| Formula | Theory | Remark | Result |
|---|---|---|---|
| gas-phase reaction InCpCl2 → InCpCl + Cl | CCSD(T)//PBE0-D3(BJ) | not checked against measurements | ΔH_diss(298 K) of the bond 353.0 kJ/mol |
| gas-phase reaction GeMe3(OtBu) → GeMe3 + OtBu | ωB97M-V//PBE0-D3(BJ) | not checked against measurements | ΔH_diss(298 K) of the bond 389.3 kJ/mol; G(products) − G(reactants) at 298 K and 1 bar 334 kJ/mol; G(products) − G(reactants) at 500 K and 1 bar 295 kJ/mol; G(products) − G(reactants) at 700 K and 1 bar 256 kJ/mol |